Simulation summary

Compound & System & Theory & Ground-state Bader charge of In [e] & Bader charge on core-ionised In, counting the hole's positive charge [e] \\
\hline
pristine bixbyite-type In2O3(111) & surface In atom (bonded to 5 O, and to N of the adsorbate; 1.2 Å below the adsorbate-free surface's top heavy atom) beside intact adsorbed SiMe3(NMe2), surface coverage 0.56 nm⁻² & r2SCAN on r2SCAN+rVV10 geometries & 1.90 & 2.31 \\